chalcopyrite BeSnAs2 (I-42d); QSGW with the vertex; bandgap E_g (QSGW + vertex) 1.57 eV; minimum direct band gap from QSGW with vertex corrections 1.83 eV